{"formula": "MgSe2O5", "sg": "No. 60", "case": "interstitial lithium (Li_i), under the most favorable growth conditions for the defect", "xc": "r2SCAN with HSE06 band edges", "remark": "further charges may be stable", "formation energy (charge +1, Fermi level at VBM) [eV]": -0.67, "formation energy (charge 0, Fermi level at VBM) [eV]": 2.19}
{"formula": "CuInHfS4", "sg": "No. 74", "case": "indium antisite on the copper site (In_Cu), under the most favorable growth conditions for the defect", "xc": "r2SCAN with HSE06 band edges", "remark": "further charges may be stable", "formation energy (charge +2, Fermi level at VBM) [eV]": -1.73, "formation energy (charge +1, Fermi level at VBM) [eV]": -0.47, "formation energy (charge 0, Fermi level at VBM) [eV]": 0.82}
{"formula": "ullmannite-type BiIrS", "case": "selenium dopant on a sulfur site (Se_S), under the most favorable growth conditions for the defect", "xc": "r2SCAN with HSE06 band edges", "formation energy (charge 0, Fermi level at VBM) [eV]": 0.08}
{"formula": "GeAsS", "sg": "No. 52", "case": "phosphorus dopant on a sulfur site (P_S), under the most favorable growth conditions for the defect", "xc": "r2SCAN+rVV10 with HSE06 band edges", "formation energy (charge +1, Fermi level at VBM) [eV]": 0.45, "formation energy (charge 0, Fermi level at VBM) [eV]": 1.13, "formation energy (charge -1, Fermi level at VBM) [eV]": 2.28}
{"formula": "CaGa2As2", "sg": "R-3m", "case": "N on As's site, in the growth that favours it most", "xc": "r2SCAN with HSE06 band edges", "remark": "further charges may be stable", "formation energy (charge 0, Fermi level at VBM) [eV]": 1.66, "formation energy (charge -2, Fermi level at VBM) [eV]": 2.09, "formation energy (charge -4, Fermi level at VBM) [eV]": 3.09}
{"formula": "TiGeO4", "sg": "Cmmm", "case": "interstitial H, in the growth that favours it most", "xc": "r2SCAN with HSE06 band edges", "remark": "further charges may be stable", "formation energy (charge +1, Fermi level at VBM) [eV]": -1.71, "formation energy (charge 0, Fermi level at VBM) [eV]": 1.08}
{"formula": "2H-WSe2", "case": "hydrogen dopant on a selenium site (H_Se), under the most favorable growth conditions for the defect", "xc": "r2SCAN+rVV10 with HSE06 band edges", "formation energy (charge +1, Fermi level at VBM) [eV]": 2.12, "formation energy (charge 0, Fermi level at VBM) [eV]": 2.56, "formation energy (charge -1, Fermi level at VBM) [eV]": 3.57}
{"formula": "La2SnS5", "sg": "Pbam", "case": "S on Sn's site, in the growth that favours it most", "xc": "r2SCAN with HSE06 band edges", "remark": "further charges may be stable", "formation energy (charge 0, Fermi level at VBM) [eV]": 2.10}
{"formula": "monoclinic InSe", "sg": "No. 12", "case": "phosphorus dopant on a selenium site (P_Se), under the most favorable growth conditions for the defect", "xc": "r2SCAN+rVV10 with HSE06 band edges", "formation energy (charge +2, Fermi level at VBM) [eV]": 1.60, "formation energy (charge +1, Fermi level at VBM) [eV]": 1.25, "formation energy (charge -1, Fermi level at VBM) [eV]": 1.71}
{"formula": "RhF3", "sg": "No. 167", "case": "interstitial lithium (Li_i), under the most favorable growth conditions for the defect", "xc": "r2SCAN with HSE06 band edges", "remark": "further charges may be stable", "formation energy (charge +1, Fermi level at VBM) [eV]": -0.87, "formation energy (charge 0, Fermi level at VBM) [eV]": 1.49}
{"formula": "MgMoTeO6", "sg": "No. 18", "case": "antimony dopant on a tellurium site (Sb_Te), under the most favorable growth conditions for the defect", "xc": "r2SCAN+rVV10 with HSE06 band edges", "remark": "further charges may be stable", "formation energy (charge +1, Fermi level at VBM) [eV]": -0.34, "formation energy (charge -1, Fermi level at VBM) [eV]": 3.67}
{"formula": "ceria (CeO2)", "sg": "Fm-3m", "case": "interstitial Na, in the growth that favours it most", "xc": "r2SCAN with HSE06 band edges", "remark": "further charges may be stable", "formation energy (charge +1, Fermi level at VBM) [eV]": -1.46}